Calculated properties

Formula	Symmetry	Case	Functional	Remark	Result	measured
MnNiF<sub>6</sub> (11-20)	R-3	slab thickness = 12.4 Å	PBEsol	-	surface energy γ 0.91 J/m2	-
Rh8Cu	I4/mmm	(110) surface, 16.9 Å film	r2SCAN+SOC	doubtful: it includes the strain energy of another functional's geometry	surface energy γ 2.52 J/m2	-
VCr8	I4/mmm	(100) surface, 4.2 Å film	r²SCAN	doubtful	magnetic moment 1.72 μB per atom	-
RuIr<sub>5</sub>	Cmmm	-	MS-PBEl	-	density of electronic states g(E) within roughly 0.4 eV on either side of the Fermi level 0.856 states/eV per atom	-
Ir<sub>12</sub>CoRu<sub>2</sub>	I4/m	-	PBEsol	-	magnetic moment 0.05 μB per atom	-
SrCa2YPt	P4/mmm	neutral Ca-on-Y antisite, 30-atom cell, from the pure elements	PBEsol	doubtful: it relaxed to a cell whose proportions differ from the given one's by over 8%	E<sub>form</sub> -0.04 eV	-
Mn<sub>2</sub>IrAl (110)	F-43m	slab thickness = 6.2 Å	LDA	-	theoretical electronic band gap 0.00 eV	-
CaLa<sub>2</sub>CSn	P2/m	point defect In<sub>Sn</sub>, 1 out of 6	r2SCAN+SOC	-	density of electronic states g(E) within roughly 0.4 eV on either side of the Fermi level 0.449 states/eV per atom	-
CuIn2Sb2	P21/c	-	r2SCAN+D4+SOC	-	theoretical electronic band gap 0.00 eV	-
Ba<sub>2</sub>Rh	P-3m1	-	r²SCAN	-	density of electronic states g(E) within roughly 0.4 eV on either side of the Fermi level 0.602 states/eV per atom	-
MgCdSSe	Pm	neutral Cd vacancy (next to 1 S and 3 Se), 32-atom cell, from the pure elements	LDA	doubtful: it includes the strain energy of another functional's geometry	E<sub>form</sub> 3.72 eV	-
Ti<sub>2</sub>CrAg (110)	P4/mmm	slab thickness = 4.3 Å	PET-OMat-S (machine-learned potential)	-	surface energy γ 1.72 J/m2	-
Zn<sub>3</sub>In<sub>2</sub>Ge<sub>3</sub>N<sub>8</sub>	Cmm2	point defect V<sub>Zn</sub> (q = 0) (2-fold site), pure-element reservoirs, 32-atom supercell	HSE06	doubtful: it includes the strain energy of another functional's geometry	E<sub>form</sub> 2.62 eV	-
BaPtZnIn	R3m	-	r2SCAN+SOC	-	density of electronic states g(E) within roughly 0.2 eV on either side of the Fermi level 0.435 states/eV per atom; avg. Fermi velocity v<sub>F</sub> 4.988 10⁵ m/s	-
In2GaAlS6	C2/c	-	HSE06	-	enthalpy of formation -0.80 eV per atom	-
PbSe (10-10)	P6<sub>3</sub>/mmc	slab thickness = 10.9 Å	r2SCAN+rVV10	-	theoretical electronic band gap 0.47 eV	bulk PbSe (cubic, Fm-3m): band gap 0.27 eV (300 K)